Crystal; Symmetry; Method; Remark; ΔH_mix relative to MgB2 (P6/mmm) and TiB2 (P6/mmm) [meV/atom]
MgTiB4; Pmmm; LDA; doubtful: it includes the strain energy of another functional's geometry; 75.14